Relaxed structures from a DFT study of Cr on Si's site at the Si core of the basal 30° Shockley partial in SiC (P63mc)

They can include metastable forms and reference structures, such as a clean host or a free molecule. Learned potentials proposed many of the starting structures, and made any amorphous part.

The defect in the dipole's cell (C448CrSi447, net moment 2 μB), relaxed in r2SCAN:
896
Lattice="19.1785 -20.1684 -0.681 18.2296 20.1684 0.7312 0 0 12.3107" pbc="T T T"
C 20.707 -0.311 0.017
Si 11.868 0.265 0.048
Si 17.145 0.311 0.035
Si 20.817 -2.199 0.138
C 15.395 -0.33 0.09
C 17.271 -17.957 0.187
Si 20.835 -17.332 0.192
C 20.888 -15.442 0.246
C 20.897 -5.353 0.245
Si 19.105 -4.729 0.232
C 19.052 -2.834 0.162
C 24.429 -2.808 0.193
Si 15.491 -2.219 0.196
Si 26.212 -2.148 0.22
C 15.553 -15.434 0.282
Si 19.114 -14.809 0.257
C 19.141 -12.913 0.289
C 24.502 -12.927 0.313
Si 15.585 -12.288 0.323
Si 20.926 -12.29 0.29
C 15.593 -10.403 0.325
C 20.932 -10.398 0.302
Si 17.369 -9.772 0.302
Si 22.714 -9.763 0.324
C 17.362 -7.879 0.285
C 22.706 -7.862 0.319
Si 15.583 -7.261 0.299
Si 20.918 -7.244 0.285
C 15.562 -5.375 0.273
Si 13.782 -4.756 0.313
Si 24.471 -4.701 0.282
C 13.742 -2.863 0.277
Si 10.25 -2.318 0.338
C 13.806 -12.903 0.363
C 10.257 -10.391 0.428
C 26.288 -10.404 0.384
Si 12.037 -9.774 0.376
C 12.033 -7.892 0.357
Si 10.253 -7.286 0.418
Si 26.285 -7.213 0.392
C 10.249 -5.414 0.422
C 26.28 -5.302 0.36
Si 28.071 -9.769 0.45
C 28.067 -7.857 0.476
Si 8.479 -4.785 0.496
Si 29.894 -4.702 0.542
C 8.486 -2.907 0.535
C 31.673 -5.351 0.594
C 29.938 -2.806 0.602
Si 4.998 -2.222 0.649
Si 8.667 0.247 0.591
C 3.22 -2.845 0.664
Si 31.751 -2.189 0.685
C 5.074 -0.328 0.747
C 31.88 -0.294 0.832
Si 3.325 0.312 0.775
Si 35.422 0.321 0.833
Si 30.133 0.349 0.892
C 3.425 2.203 0.871
Si 7.05 2.787 0.937
C 8.848 2.115 0.989
C 30.209 2.247 1.02
Si 33.741 2.845 0.956
C 7.09 4.685 0.995
Si 5.303 5.338 0.963
Si 7.112 7.86 1.04
Si 28.483 2.963 1.149
Si 10.698 5.296 1.122
Si 32.019 5.375 1.067
C 10.69 7.211 1.124
C 28.492 4.826 1.168
Si 26.711 5.42 1.244
C 26.709 7.297 1.234
Si 12.473 7.852 1.206
Si 28.488 7.904 1.173
C 12.465 9.753 1.215
Si 24.926 10.399 1.228
C 24.929 12.28 1.223
Si 12.472 12.922 1.246
C 24.988 2.257 1.324
C 12.497 4.683 1.259
C 23.179 4.755 1.327
Si 16.077 5.35 1.329
Si 21.402 5.374 1.346
C 16.052 7.246 1.284
C 21.383 7.266 1.311
Si 17.828 7.876 1.305
Si 23.153 7.898 1.287
C 17.818 9.765 1.293
C 23.149 9.777 1.267
Si 14.249 10.389 1.261
Si 19.596 10.399 1.293
C 14.253 12.29 1.28
C 19.603 12.293 1.299
Si 17.827 12.915 1.307
Si 23.158 12.909 1.27
C 17.852 14.805 1.337
C 23.174 14.792 1.3
Si 16.081 15.438 1.336
Si 21.41 15.431 1.336
C 14.341 2.189 1.425
C 19.705 2.216 1.433
Si 12.524 2.786 1.355
Si 17.917 2.837 1.431
Si 23.217 2.868 1.38
C 17.865 4.726 1.361
C 16.132 17.334 1.396
Si 17.922 17.964 1.414
C 23.332 -0.296 1.545
Si 19.806 0.321 1.541
Si 25.067 0.354 1.468
C 18.003 19.859 1.492
C 18.058 -0.322 1.579
Si 14.452 0.298 1.603
C 19.932 -17.959 1.717
Si 18.168 -17.328 1.735
C 16.393 -2.846 1.734
C 21.728 -2.823 1.7
Si 18.15 -2.21 1.689
Si 23.498 -2.181 1.697
C 12.663 -0.352 1.696
C 18.216 -15.439 1.79
Si 16.447 -14.805 1.82
Si 21.793 -14.815 1.795
C 21.819 -12.916 1.827
Si 18.252 -12.29 1.833
Si 23.606 -12.294 1.85
C 18.26 -10.401 1.839
Si 20.039 -9.768 1.838
C 14.695 -7.88 1.847
C 20.031 -7.872 1.826
Si 18.248 -7.253 1.817
C 18.225 -5.365 1.782
C 23.58 -5.337 1.823
Si 16.441 -4.739 1.794
Si 21.781 -4.718 1.779
C 27.201 -2.73 1.827
Si 12.828 -2.234 1.809
C 16.472 -12.912 1.853
Si 12.925 -12.275 1.913
C 12.928 -10.397 1.906
C 23.61 -10.397 1.869
Si 14.703 -9.771 1.866
Si 25.394 -9.761 1.914
C 25.387 -7.849 1.921
Si 12.913 -7.266 1.884
Si 23.597 -7.232 1.863
C 12.894 -5.379 1.868
Si 11.114 -4.758 1.944
Si 27.188 -4.66 1.908
Si 9.364 -9.774 1.975
C 9.362 -7.899 1.962
Si 7.589 -7.276 2.022
Si 28.965 -7.226 2.033
C 7.598 -5.401 2.045
C 28.974 -5.321 2.049
C 11.067 -2.832 1.951
Si 5.838 -4.75 2.104
Si 7.665 -2.259 2.117
Si 29.041 -2.159 2.135
Si 32.581 -4.722 2.156
C 5.876 -2.856 2.162
C 32.631 -2.825 2.222
Si 2.348 -2.209 2.213
C 7.826 -0.368 2.195
Si 34.431 -2.201 2.262
C 2.42 -0.314 2.291
Si 0.668 0.319 2.312
Si 6.025 0.287 2.276
Si 27.593 0.55 2.294
C 29.239 -0.286 2.424
C 34.521 -0.306 2.361
Si 32.761 0.33 2.393
C 6.126 2.175 2.443
Si 4.344 2.82 2.428
C 32.847 2.22 2.491
C 4.395 4.713 2.486
Si 9.781 2.727 2.62
Si 31.095 2.863 2.56
C 9.791 4.645 2.625
C 31.127 4.752 2.613
Si 8.001 5.309 2.559
C 8.008 7.221 2.584
C 27.61 2.361 2.704
Si 29.371 5.419 2.695
C 29.378 7.296 2.705
Si 9.793 7.849 2.652
C 9.787 9.754 2.679
Si 11.569 10.392 2.745
Si 25.846 2.92 2.83
C 25.825 4.793 2.802
Si 13.395 5.329 2.8
Si 24.053 5.398 2.848
C 13.375 7.231 2.761
C 24.043 7.283 2.823
Si 15.154 7.866 2.811
Si 20.493 7.885 2.848
Si 25.818 7.903 2.779
C 15.144 9.759 2.806
C 20.486 9.771 2.83
C 25.815 9.777 2.759
Si 16.925 10.394 2.829
Si 22.262 10.403 2.81
C 11.569 12.299 2.77
C 16.932 12.291 2.841
C 22.267 12.291 2.811
Si 15.152 12.915 2.829
Si 20.495 12.915 2.839
C 11.607 2.135 2.897
C 22.352 2.231 2.939
C 15.191 4.713 2.869
C 20.526 4.737 2.897
Si 18.744 5.361 2.893
C 18.72 7.256 2.852
C 15.178 14.808 2.859
C 20.516 14.801 2.869
Si 18.749 15.436 2.886
C 18.795 17.33 2.942
C 26.045 -0.249 3.015
C 17.037 2.206 2.979
Si 15.239 2.824 2.953
Si 20.574 2.848 2.959
C 15.403 -0.334 3.134
C 20.694 -0.311 3.102
Si 17.149 0.31 3.093
Si 22.439 0.336 3.06
C 19.049 -2.834 3.243
Si 20.813 -2.199 3.219
C 17.271 -17.956 3.264
Si 20.837 -17.333 3.268
C 20.889 -15.442 3.324
Si 19.115 -14.809 3.334
C 15.563 -5.376 3.348
C 20.895 -5.354 3.324
Si 19.104 -4.729 3.311
C 13.743 -2.867 3.334
C 24.445 -2.789 3.269
Si 15.492 -2.223 3.261
Si 26.231 -2.118 3.291
Si 11.792 0.254 3.296
C 15.554 -15.433 3.359
C 13.808 -12.903 3.44
C 19.142 -12.913 3.366
C 24.5 -12.924 3.391
Si 15.586 -12.287 3.399
Si 20.926 -12.29 3.367
C 15.593 -10.403 3.399
C 20.932 -10.398 3.38
Si 17.37 -9.772 3.379
Si 22.714 -9.764 3.402
C 12.033 -7.892 3.434
C 17.362 -7.879 3.361
C 22.705 -7.863 3.397
Si 15.583 -7.261 3.377
Si 20.918 -7.245 3.364
C 26.28 -5.303 3.438
Si 13.783 -4.758 3.385
Si 24.477 -4.691 3.359
C 10.257 -10.389 3.506
C 26.288 -10.404 3.462
Si 12.037 -9.774 3.451
Si 28.071 -9.769 3.528
Si 10.253 -7.287 3.486
Si 26.284 -7.213 3.47
C 10.248 -5.416 3.492
C 28.066 -7.857 3.553
Si 8.476 -4.791 3.584
Si 29.891 -4.698 3.622
C 8.474 -2.917 3.646
Si 10.229 -2.317 3.598
C 31.671 -5.35 3.671
C 3.22 -2.844 3.735
C 29.931 -2.799 3.685
Si 5 -2.221 3.718
Si 31.744 -2.186 3.766
C 5.083 -0.327 3.791
Si 3.33 0.312 3.832
Si 8.594 0.262 3.841
C 31.846 -0.291 3.918
Si 35.423 0.322 3.909
C 3.428 2.202 3.946
Si 30.084 0.357 3.988
Si 7.036 2.802 4.022
Si 33.741 2.847 4.033
Si 5.3 5.343 4.041
C 8.812 2.138 4.085
C 30.201 2.242 4.101
C 7.082 4.695 4.074
Si 32.02 5.376 4.144
Si 7.111 7.86 4.118
C 10.218 -0.507 4.16
Si 28.47 2.922 4.227
C 28.484 4.799 4.243
Si 10.7 5.296 4.197
C 10.691 7.211 4.2
C 12.503 4.688 4.33
Si 26.711 5.415 4.321
C 26.71 7.295 4.311
Si 12.473 7.852 4.283
Si 28.487 7.907 4.251
C 12.465 9.753 4.293
C 23.15 9.777 4.344
Si 14.248 10.39 4.339
Si 24.927 10.4 4.305
C 24.929 12.282 4.3
Si 12.471 12.923 4.324
Si 23.159 12.909 4.345
C 24.995 2.262 4.397
Si 12.537 2.796 4.427
C 17.864 4.725 4.44
C 23.181 4.755 4.404
Si 16.075 5.348 4.408
Si 21.404 5.374 4.423
C 16.052 7.245 4.362
C 21.384 7.266 4.389
Si 17.827 7.876 4.383
Si 23.154 7.897 4.364
C 17.818 9.765 4.37
Si 19.596 10.399 4.371
C 14.252 12.291 4.358
C 19.603 12.292 4.377
Si 17.827 12.915 4.385
C 17.853 14.804 4.415
C 23.174 14.792 4.373
Si 16.081 15.438 4.413
Si 21.41 15.431 4.411
Si 25.109 0.371 4.515
C 14.357 2.191 4.497
C 19.702 2.215 4.513
Si 17.914 2.835 4.51
Si 23.221 2.867 4.454
C 16.133 17.333 4.472
Si 17.923 17.964 4.491
C 23.36 -0.288 4.599
Si 19.795 0.32 4.622
C 18.004 19.859 4.57
C 18.04 -0.32 4.661
Si 14.537 0.297 4.665
C 19.935 -17.96 4.794
Si 18.169 -17.329 4.811
C 16.382 -2.843 4.813
C 21.732 -2.82 4.775
Si 18.142 -2.209 4.768
Si 23.504 -2.174 4.769
C 12.847 -0.367 4.753
C 18.217 -15.439 4.867
Si 16.448 -14.804 4.898
Si 21.79 -14.811 4.873
C 16.472 -12.911 4.93
C 21.817 -12.914 4.905
Si 18.252 -12.289 4.911
Si 23.606 -12.294 4.928
C 18.26 -10.401 4.917
C 23.61 -10.397 4.947
Si 14.708 -9.777 4.944
Si 20.039 -9.768 4.916
C 14.706 -7.893 4.925
C 20.029 -7.872 4.904
Si 18.246 -7.252 4.895
Si 23.597 -7.231 4.939
C 12.928 -5.419 4.945
C 18.222 -5.364 4.861
C 23.582 -5.336 4.897
Si 16.436 -4.738 4.873
Si 21.783 -4.717 4.855
C 27.195 -2.732 4.903
Si 12.874 -2.261 4.883
Si 12.925 -12.274 4.989
C 12.929 -10.396 4.983
Si 25.394 -9.761 4.992
C 9.365 -7.89 5.041
C 25.388 -7.849 4.999
Si 12.93 -7.286 4.961
Si 11.154 -4.838 5.018
Si 27.187 -4.659 4.984
C 11.167 -3.009 5.021
Si 9.366 -9.77 5.053
Si 7.588 -7.278 5.101
Si 28.965 -7.226 5.11
C 7.59 -5.405 5.125
C 28.972 -5.321 5.127
Si 5.828 -4.756 5.183
Si 32.582 -4.723 5.232
C 5.843 -2.87 5.242
Si 7.602 -2.251 5.199
Si 29.02 -2.147 5.218
C 32.635 -2.827 5.295
Si 2.355 -2.209 5.291
Si 34.433 -2.201 5.336
C 7.615 -0.358 5.295
C 2.439 -0.313 5.367
C 34.524 -0.306 5.431
Si 0.677 0.318 5.388
Si 5.929 0.303 5.367
C 29.156 -0.261 5.505
Si 32.769 0.332 5.458
C 6.101 2.188 5.524
Si 4.334 2.832 5.508
C 32.848 2.221 5.565
Si 31.096 2.864 5.632
C 4.388 4.721 5.564
Si 8.003 5.31 5.636
Si 9.8 2.74 5.687
C 9.797 4.652 5.702
C 31.127 4.752 5.687
C 8.008 7.221 5.662
Si 9.793 7.848 5.73
C 27.589 2.37 5.781
Si 29.372 5.42 5.761
C 13.374 7.228 5.839
C 29.378 7.296 5.777
C 9.787 9.754 5.757
C 25.816 9.779 5.837
Si 11.569 10.392 5.822
C 11.569 12.3 5.848
C 10.244 -0.516 5.9
Si 25.836 2.929 5.905
C 15.189 4.713 5.95
C 25.821 4.798 5.881
Si 13.393 5.325 5.881
Si 24.051 5.401 5.926
C 18.721 7.255 5.929
C 24.042 7.285 5.901
Si 15.153 7.865 5.889
Si 20.494 7.885 5.925
Si 25.818 7.905 5.856
C 15.143 9.758 5.884
C 20.486 9.771 5.908
Si 16.925 10.394 5.907
Si 22.263 10.403 5.888
C 16.931 12.291 5.919
C 22.269 12.292 5.889
Si 15.153 12.915 5.906
Si 20.496 12.915 5.916
C 15.178 14.807 5.936
C 20.518 14.802 5.946
C 11.638 2.154 5.957
C 22.359 2.23 6.015
Si 15.235 2.823 6.033
Si 20.578 2.847 6.035
C 20.528 4.736 5.974
Si 18.746 5.361 5.97
Si 18.75 15.436 5.963
C 18.799 17.331 6.019
C 25.945 -0.286 6.062
Si 22.457 0.336 6.125
Si 27.587 0.552 6.143
C 17.034 2.206 6.061
C 15.395 -0.33 6.246
C 20.707 -0.311 6.174
Si 11.868 0.265 6.203
Si 17.145 0.311 6.191
C 17.272 -17.956 6.34
Si 20.835 -17.332 6.347
C 19.051 -2.834 6.318
C 24.431 -2.801 6.347
Si 20.817 -2.199 6.294
C 15.554 -15.433 6.436
C 20.888 -15.442 6.402
Si 19.114 -14.809 6.412
C 19.141 -12.913 6.444
Si 20.926 -12.29 6.446
C 17.362 -7.879 6.441
Si 20.918 -7.244 6.441
C 15.562 -5.375 6.429
C 20.896 -5.353 6.401
Si 19.105 -4.729 6.387
Si 24.472 -4.697 6.437
C 13.742 -2.863 6.433
Si 15.491 -2.219 6.351
Si 26.207 -2.139 6.36
C 13.807 -12.902 6.517
C 24.502 -12.927 6.469
Si 15.586 -12.287 6.478
C 15.593 -10.403 6.48
C 20.932 -10.398 6.458
C 26.288 -10.404 6.54
Si 12.037 -9.774 6.531
Si 17.369 -9.772 6.457
Si 22.714 -9.763 6.479
C 12.033 -7.892 6.512
C 22.706 -7.861 6.474
Si 15.583 -7.261 6.455
Si 26.284 -7.212 6.548
C 26.28 -5.3 6.516
Si 13.782 -4.756 6.468
Si 10.25 -2.318 6.493
C 10.257 -10.39 6.582
Si 28.071 -9.769 6.605
C 28.066 -7.857 6.631
Si 10.253 -7.285 6.573
C 10.249 -5.414 6.577
C 31.673 -5.351 6.748
Si 8.479 -4.785 6.651
Si 29.895 -4.7 6.695
C 8.486 -2.907 6.691
Si 8.667 0.247 6.747
C 3.22 -2.845 6.819
C 29.94 -2.802 6.751
Si 4.998 -2.222 6.804
Si 31.755 -2.192 6.837
C 5.074 -0.328 6.902
Si 3.325 0.312 6.93
C 31.883 -0.297 6.98
Si 35.424 0.322 6.983
C 3.425 2.203 7.026
Si 30.146 0.345 7.051
C 8.847 2.114 7.144
Si 7.05 2.787 7.092
Si 33.742 2.847 7.108
Si 5.303 5.338 7.118
C 30.204 2.244 7.173
C 7.09 4.685 7.15
Si 32.019 5.376 7.22
Si 7.112 7.86 7.195
Si 28.482 2.972 7.294
C 28.492 4.828 7.317
Si 10.698 5.296 7.278
C 10.69 7.211 7.279
Si 28.488 7.905 7.327
C 12.497 4.683 7.415
Si 26.711 5.421 7.398
C 16.052 7.246 7.44
C 26.709 7.298 7.389
Si 12.472 7.852 7.361
Si 23.154 7.897 7.442
C 12.465 9.753 7.371
C 17.818 9.765 7.448
C 23.149 9.776 7.422
Si 14.249 10.389 7.416
Si 19.597 10.399 7.448
Si 24.927 10.399 7.384
C 14.253 12.29 7.436
C 24.929 12.28 7.379
Si 12.472 12.922 7.401
Si 23.158 12.909 7.425
C 24.998 2.253 7.478
Si 12.524 2.786 7.511
Si 23.223 2.865 7.534
C 17.865 4.726 7.516
C 23.182 4.753 7.482
Si 16.077 5.35 7.485
Si 21.404 5.373 7.501
C 21.384 7.265 7.467
Si 17.828 7.876 7.461
C 19.603 12.293 7.454
Si 17.828 12.915 7.462
C 17.853 14.805 7.492
C 23.174 14.792 7.455
Si 16.081 15.438 7.49
Si 21.41 15.431 7.491
C 16.133 17.334 7.549
Si 25.075 0.354 7.607
C 14.34 2.189 7.58
C 19.705 2.216 7.589
Si 17.917 2.837 7.586
Si 17.923 17.964 7.568
C 18.005 19.859 7.644
C 18.059 -0.321 7.735
C 23.344 -0.297 7.694
Si 19.807 0.321 7.697
Si 18.15 -2.21 7.845
Si 14.452 0.298 7.758
C 19.932 -17.959 7.872
Si 18.167 -17.329 7.889
C 18.216 -15.439 7.945
C 18.225 -5.364 7.938
Si 16.441 -4.739 7.95
Si 21.782 -4.718 7.934
C 16.394 -2.846 7.89
C 21.73 -2.822 7.856
Si 23.501 -2.182 7.852
C 12.663 -0.352 7.851
Si 16.447 -14.805 7.975
Si 21.793 -14.815 7.95
C 16.472 -12.912 8.008
C 21.819 -12.916 7.982
Si 18.252 -12.29 7.988
Si 23.606 -12.294 8.005
C 18.26 -10.401 7.995
C 23.61 -10.397 8.024
Si 14.703 -9.771 8.022
Si 20.039 -9.768 7.994
C 14.695 -7.88 8.003
C 20.031 -7.872 7.981
Si 12.913 -7.266 8.039
Si 18.248 -7.253 7.973
Si 23.597 -7.231 8.018
C 12.894 -5.379 8.023
C 23.581 -5.335 7.978
C 27.208 -2.721 7.977
Si 12.828 -2.234 7.964
Si 12.925 -12.274 8.068
C 12.928 -10.397 8.061
Si 9.365 -9.775 8.13
Si 25.394 -9.761 8.069
C 9.362 -7.899 8.118
C 25.388 -7.849 8.076
Si 11.114 -4.758 8.1
Si 27.191 -4.655 8.061
C 11.067 -2.832 8.107
Si 7.589 -7.276 8.178
Si 28.965 -7.226 8.187
C 7.598 -5.401 8.2
C 28.975 -5.32 8.203
Si 5.838 -4.75 8.26
Si 32.582 -4.723 8.31
C 5.876 -2.856 8.318
Si 7.665 -2.259 8.272
Si 29.055 -2.162 8.292
C 32.635 -2.827 8.374
Si 2.348 -2.209 8.369
Si 34.434 -2.201 8.415
C 7.826 -0.367 8.35
C 2.42 -0.314 8.446
Si 6.025 0.287 8.431
C 34.53 -0.306 8.51
Si 0.667 0.319 8.467
Si 32.776 0.331 8.54
Si 27.644 0.549 8.509
C 29.284 -0.295 8.594
C 6.125 2.174 8.599
C 32.851 2.221 8.641
Si 4.344 2.82 8.583
C 4.395 4.713 8.641
Si 31.1 2.865 8.712
Si 8.001 5.309 8.714
C 8.008 7.221 8.739
Si 9.781 2.727 8.775
C 9.791 4.645 8.781
C 31.129 4.753 8.764
Si 29.374 5.422 8.846
Si 9.793 7.849 8.808
C 9.787 9.755 8.834
C 27.622 2.37 8.857
C 13.375 7.231 8.916
C 29.378 7.298 8.857
Si 25.818 7.903 8.934
C 25.816 9.777 8.915
Si 11.569 10.392 8.9
C 11.57 12.299 8.926
Si 25.853 2.918 8.985
C 15.191 4.713 9.024
C 25.829 4.791 8.957
Si 13.395 5.329 8.956
Si 18.745 5.361 9.048
Si 24.055 5.397 9.004
C 18.721 7.255 9.007
C 24.044 7.282 8.979
Si 15.154 7.866 8.966
Si 20.493 7.885 9.003
C 15.144 9.759 8.962
C 20.486 9.771 8.986
Si 16.926 10.394 8.984
Si 22.262 10.403 8.966
C 16.932 12.291 8.997
C 22.267 12.291 8.966
Si 15.153 12.915 8.984
Si 20.495 12.915 8.994
C 15.179 14.807 9.014
C 20.516 14.802 9.024
Si 18.749 15.436 9.041
C 11.607 2.135 9.053
C 17.037 2.206 9.134
C 22.356 2.23 9.092
Si 15.239 2.824 9.108
Si 20.576 2.848 9.113
C 20.527 4.736 9.052
C 18.795 17.33 9.097
C 26.063 -0.246 9.165
Si 17.15 0.31 9.248
Si 22.447 0.336 9.212
C 15.404 -0.334 9.29
C 20.701 -0.311 9.256
C 17.272 -17.957 9.419
Si 20.836 -17.333 9.423
C 19.05 -2.834 9.398
C 24.45 -2.787 9.424
Si 15.492 -2.222 9.416
Si 20.815 -2.199 9.374
Si 26.239 -2.119 9.445
C 15.554 -15.434 9.514
C 20.888 -15.442 9.479
Si 19.114 -14.809 9.489
C 19.141 -12.914 9.522
C 24.5 -12.924 9.546
Si 20.926 -12.29 9.523
C 20.932 -10.399 9.535
Si 17.37 -9.772 9.534
C 17.362 -7.879 9.517
Si 15.583 -7.261 9.532
Si 20.918 -7.244 9.519
C 15.563 -5.376 9.503
C 20.896 -5.354 9.479
Si 13.783 -4.758 9.541
Si 19.104 -4.729 9.466
Si 24.479 -4.69 9.514
C 13.743 -2.867 9.489
Si 11.792 0.254 9.452
C 13.807 -12.903 9.595
Si 15.586 -12.288 9.555
C 15.593 -10.403 9.555
C 26.288 -10.404 9.617
Si 12.037 -9.774 9.607
Si 22.714 -9.764 9.557
C 12.033 -7.892 9.589
C 22.705 -7.863 9.552
Si 10.253 -7.287 9.641
Si 26.285 -7.212 9.625
C 10.248 -5.416 9.648
C 26.283 -5.3 9.592
C 10.257 -10.39 9.661
Si 28.071 -9.769 9.683
C 28.067 -7.856 9.708
Si 8.476 -4.791 9.74
C 31.674 -5.353 9.826
Si 29.896 -4.706 9.775
C 8.474 -2.917 9.801
C 29.942 -2.813 9.835
Si 10.229 -2.317 9.753
C 3.22 -2.844 9.891
Si 4.999 -2.221 9.874
Si 31.755 -2.188 9.92
C 5.082 -0.327 9.946
Si 3.329 0.312 9.987
Si 8.594 0.262 9.996
C 31.889 -0.295 10.066
Si 30.137 0.347 10.129
Si 35.425 0.321 10.065
C 3.428 2.202 10.101
C 8.812 2.138 10.241
Si 7.036 2.802 10.177
Si 33.742 2.846 10.188
C 7.082 4.695 10.23
Si 5.3 5.343 10.197
C 10.218 -0.507 10.316
C 30.215 2.241 10.252
Si 32.02 5.376 10.299
Si 7.111 7.86 10.273
Si 28.486 2.934 10.371
C 28.492 4.809 10.396
Si 10.7 5.297 10.352
C 10.691 7.211 10.355
Si 12.473 7.852 10.438
Si 28.488 7.906 10.406
C 12.465 9.753 10.448
C 12.503 4.688 10.486
Si 26.714 5.415 10.477
C 16.052 7.245 10.518
C 21.384 7.266 10.544
C 26.71 7.294 10.467
Si 17.827 7.876 10.539
Si 23.154 7.897 10.519
C 17.818 9.765 10.526
C 23.15 9.777 10.499
Si 14.249 10.389 10.494
Si 19.596 10.399 10.526
Si 24.927 10.4 10.461
C 14.254 12.29 10.513
C 19.603 12.292 10.533
C 24.929 12.282 10.455
Si 12.473 12.921 10.479
Si 17.828 12.915 10.54
Si 23.159 12.909 10.501
C 23.174 14.792 10.528
C 24.996 2.265 10.552
Si 12.537 2.796 10.582
Si 23.222 2.867 10.609
C 17.864 4.725 10.595
C 23.181 4.755 10.559
Si 16.076 5.348 10.563
Si 21.404 5.374 10.578
C 17.853 14.805 10.571
Si 16.081 15.438 10.569
Si 21.41 15.431 10.566
C 16.133 17.333 10.628
Si 17.923 17.964 10.647
Si 25.12 0.374 10.675
C 14.357 2.191 10.652
C 19.703 2.215 10.667
Si 17.915 2.835 10.664
C 18.005 19.859 10.726
C 18.041 -0.32 10.815
C 23.366 -0.288 10.755
Si 14.537 0.297 10.82
Si 19.797 0.32 10.776
C 19.934 -17.96 10.95
C 21.735 -2.819 10.93
Si 18.143 -2.209 10.923
Si 23.508 -2.175 10.926
C 12.847 -0.367 10.908
Si 18.168 -17.33 10.968
C 18.216 -15.44 11.023
Si 21.79 -14.811 11.029
C 18.222 -5.364 11.016
Si 16.436 -4.737 11.028
Si 21.784 -4.716 11.01
C 16.383 -2.842 10.969
Si 12.874 -2.261 11.038
Si 16.447 -14.805 11.054
C 16.471 -12.912 11.086
C 21.817 -12.914 11.06
Si 12.925 -12.274 11.145
Si 18.252 -12.29 11.066
Si 23.606 -12.294 11.084
C 12.929 -10.396 11.139
C 18.259 -10.401 11.072
C 23.61 -10.397 11.102
Si 14.708 -9.777 11.1
Si 20.038 -9.768 11.071
Si 25.394 -9.761 11.147
C 14.706 -7.893 11.08
C 20.029 -7.872 11.059
Si 12.93 -7.286 11.117
Si 18.246 -7.252 11.051
Si 23.598 -7.232 11.093
C 12.928 -5.419 11.101
C 23.582 -5.337 11.051
Si 27.189 -4.66 11.139
C 27.201 -2.728 11.062
Si 9.366 -9.771 11.209
C 9.365 -7.891 11.196
C 25.388 -7.848 11.153
Si 11.154 -4.838 11.174
C 11.167 -3.009 11.176
Si 7.588 -7.278 11.257
Si 28.965 -7.227 11.266
C 7.59 -5.405 11.281
C 28.974 -5.323 11.282
Si 5.828 -4.756 11.338
Si 32.582 -4.724 11.388
C 5.843 -2.87 11.397
Si 7.602 -2.251 11.354
Si 2.354 -2.209 11.447
Si 29.042 -2.158 11.365
C 32.636 -2.827 11.453
Si 34.434 -2.201 11.494
C 7.614 -0.358 11.45
C 2.438 -0.313 11.523
Si 0.676 0.317 11.545
Si 5.929 0.303 11.522
C 29.266 -0.297 11.633
C 34.53 -0.307 11.591
Si 32.777 0.33 11.619
C 6.101 2.188 11.679
C 32.852 2.221 11.722
Si 4.333 2.832 11.663
C 4.388 4.721 11.719
Si 9.8 2.74 11.842
Si 31.1 2.865 11.789
C 31.129 4.752 11.843
Si 8.003 5.31 11.791
C 8.008 7.221 11.817
C 27.6 2.428 11.935
C 9.797 4.652 11.857
Si 29.373 5.419 11.921
C 29.378 7.296 11.934
Si 9.793 7.848 11.885
C 9.787 9.754 11.912
C 25.819 4.801 12.037
Si 13.393 5.325 12.037
C 13.374 7.228 11.995
Si 15.154 7.865 12.044
Si 25.818 7.904 12.011
C 15.144 9.758 12.039
C 25.816 9.779 11.992
Si 11.57 10.391 11.978
Si 22.262 10.403 12.043
C 11.57 12.299 12.003
C 22.269 12.292 12.044
C 10.244 -0.516 12.055
Cr 27.595 0.537 12.136
C 11.638 2.154 12.112
Si 25.83 2.929 12.064
C 15.189 4.713 12.105
C 20.527 4.736 12.129
Si 18.745 5.361 12.125
Si 24.049 5.403 12.082
C 18.721 7.255 12.084
C 24.041 7.286 12.056
Si 20.493 7.885 12.081
C 20.486 9.771 12.063
Si 16.925 10.394 12.062
C 16.932 12.291 12.074
Si 15.153 12.915 12.062
Si 20.496 12.915 12.072
C 15.179 14.807 12.092
C 20.518 14.803 12.102
Si 18.75 15.436 12.119
C 17.035 2.206 12.216
C 22.358 2.231 12.169
Si 15.235 2.823 12.188
Si 20.577 2.847 12.19
C 18.798 17.331 12.176
C 25.899 -0.308 12.259
Si 22.457 0.336 12.282
